We ran GFN1-xTB (tight binding) on TiPtS2Se2 [P-3m1] (+3% biaxial strain in the (0001) plane, other dimensions held) (remark: doubtful: it relaxed to a cell whose proportions differ from the given one's by over 8%) and found that its N(E) within ~0.2 eV of EF is 0.766 states/eV per atom, its total energy per atom referenced to zero strain is 13.06 meV/atom and its average of the two in-plane principal stresses (tension taken as positive) is 3.830 GPa.